When the etch step Cl(g) → Cl (on its neighbour Si), with none of the surface's bonds parted (the first reaction of Cl• near the Si-Si back bond of (*Ge)(*GeCl)(*Si)SiCl) on Si0.5Ge0.5(100)-(2×1), with one Cl on each dimer atom (1.22 nm² cell) is calculated with RPBE//r²SCAN+rVV10 (remark: not checked against measurements; one random arrangement of the alloy; without the halogen atom's spin-orbit coupling), the adsorption energy before reaction (negative if bound) is -0.13 eV. We ran HSE06 (partly with r²SCAN force constants) + T-matrix and Boltzmann transport on oxygen-site arsenic (As$_{\mathrm{O}}$) in m-ZrO$_2$ (3-fold O site, q = +5, relaxed to an off-site As_i–V_O-like geometry, no phonon–carrier scattering, defect density 1e20 cm⁻³, isotropic average) (remark: the same calculation in r2SCAN missed its lab check on dopants that give free carriers; the defect's scattering is probably a little low; the host's anharmonic force constants fit less well than usual) and found that its lattice thermal conductivity at 200 K is 9.58 W/(m K), its lattice thermal conductivity at 400 K is 5.92 W/(m K) and its lattice thermal conductivity at 600 K is 4.49 W/(m K).